Calculated properties

| compound | symmetry | case | theory | remark | ΔE_f [eV] |
|---|---|---|---|---|---|
| In4PAs2Sb | R3m, #160 | v_P^{×} center, 32-atom supercell, elemental reference states | PET-MAD-S 1.6 (machine-learned potential) | - | 2.69 |
| CsKPdBr4 | Pmmm | neutral Pd vacancy, 28-atom cell, from the pure elements | PET-OMat-S+D3(BJ) (machine-learned potential) | - | 2.36 |
| BiSb3S2Te4 | P1, #1 | Te_Sb^{×} center (site 2 of 3), 30-atom supercell, elemental reference states | MACE-MPA-0 (machine-learned potential) | doubtful: it relaxed to a cell whose proportions differ from the given one's by over 8% | 0.77 |
| HfZrTi2O8 | I-4m2, #119 | v_O^{×} center (site 2 of 2), 36-atom supercell, elemental reference states | PBEsol | doubtful: it includes the strain energy of another functional's geometry | 6.04 |
| TiCo3Al2 | Pmma, #51 | v_Al^{×} center (site 1 of 2), 24-atom supercell, elemental reference states | MACE-MPA-0 (machine-learned potential) | - | 3.17 |
| weberite-type Na2NiAlF7 | - | Li_i^{×} center, 44-atom supercell, elemental reference states | r2SCAN | doubtful: it includes the strain energy of another functional's geometry | 0.31 |
| Hg3Zn3Se3Te2S | P31m | neutral Hg interstitial, 36-atom cell, from the pure elements | RPBE | doubtful: it includes the strain energy of another functional's geometry | 2.51 |
| filled skutterudite LaFe4P12 | - | La_Fe^{×} center, 34-atom supercell, elemental reference states | PBEsol | - | 4.89 |
| LaScH4 | R-3m, #166 | v_H^{×} center (4-fold site), 24-atom supercell, elemental reference states | LDA | doubtful: it includes the strain energy of another functional's geometry | 1.53 |
| ScGaN2 | P3m1, #156 | Li_i^{×} center, 36-atom supercell, elemental reference states | PBE | doubtful: it includes the strain energy of another functional's geometry | 1.57 |
| In8PAs7 | R3, #146 | As_In^{×} center (site 1 of 4), 32-atom supercell, elemental reference states | PBE+D3(BJ) | doubtful: it includes the strain energy of another functional's geometry | 1.00 |
| HfZrO4 | P-4m2 | neutral Hf vacancy, 24-atom cell, from the pure elements | SevenNet-0 (machine-learned potential) | - | 15.77 |
| Hf3ZrC2N2 | Pmm2 | neutral Hf vacancy (site 3 of 3), 32-atom cell, from the pure elements | r2SCAN+rVV10 | doubtful: it includes the strain energy of another functional's geometry | 4.84 |
| Ga3Al4P7 | R3m | neutral Cu interstitial, 42-atom cell, from the pure elements | PET-OMAD-S (machine-learned potential) | - | 0.92 |
| Ge3Si | P3m1, #156 | Si_Ge^{×} center (next to 3 Ge and 1 Si), 36-atom supercell, Ge-rich conditions | PBE | - | -0.13 |
| W3MoS8 | Imm2 | neutral S-on-W antisite (site 2 of 2), 24-atom cell, from the pure elements | PBE+D3(BJ) | - | 5.73 |
| BiSb3SeTe5 | Cm, #8 | v_Te^{×} center (site 4 of 5), 30-atom supercell, elemental reference states | PBE+D3(BJ) | - | 1.84 |
| cubic Ag2O | Pn-3m | neutral Ag vacancy, 24-atom cell, O-rich | PBE | - | 0.60 |
| Sn4Ge7Si | P3m1 | neutral Sn vacancy (site 2 of 4), 36-atom cell, from the pure elements | PBEsol | - | 1.75 |
| ZrSiO | P4/nmm | neutral O vacancy, 24-atom cell, from the pure elements | optB88-vdW | doubtful: it includes the strain energy of another functional's geometry | 5.89 |
| MgCu2O4 | C2/c, #15 | v_Mg^{×} center, 28-atom supercell, elemental reference states | PET-OMat-S (machine-learned potential) | - | 8.22 |
| AlPO4 | I-4, #82 | Cu_i^{×} center, referenced to the elemental phases, 48 atoms per supercell, biaxial ε_∥ = -1.5% in (001) | PBEsol | - | 4.11 |
| B82-Zr2Al | P63/mmc, #194 | Al_Zr^{×} center (14-fold site), 36-atom supercell, Zr-rich conditions | PBEsol | - | 0.75 |
| Ge2Si3O10 | C2, #5 | v_Si^{×} center (site 1 of 2), 30-atom supercell, elemental reference states | r2SCAN | doubtful: it includes the strain energy of another functional's geometry | 13.09 |
| ζ-Nb2O5 | - | v_O^{×} center (next to 3 Nb), 28-atom supercell, O-rich conditions | MACE-MPA-0 (machine-learned potential) | - | 4.56 |
| ScInAlN3 | P3m1, #156 | v_Al^{×} center, 24-atom supercell, elemental reference states | PBE | - | 7.04 |
| Zr3N4 | I-43d, #220 | v_N^{×} center, 28-atom supercell, N-rich conditions | PBE | doubtful: it includes the strain energy of another functional's geometry | 3.62 |
| Cd3SSeTe | P3m1, #156 | v_S^{×} center, 24-atom supercell, elemental reference states | PBEsol | - | 2.72 |
| InGaAl2O6 | R3, #146 | In_Al^{×} center (site 1 of 2), 40-atom supercell, elemental reference states | PBE | - | 4.30 |
| CdZn3O4 | P-4m2, #115 | Cd_i^{×} center, 32-atom supercell, elemental reference states | PBE | doubtful | 3.21 |
| In2GaSb3 | P3m1, #156 | In_Sb^{×} center (next to 4 In), 24-atom supercell, elemental reference states | r2SCAN+SOC | doubtful: it includes the strain energy of another functional's geometry | 1.37 |
| InGaAlAs3 | P3m1, #156 | In_Ga^{×} center, 24-atom supercell, elemental reference states | PBE | - | 0.23 |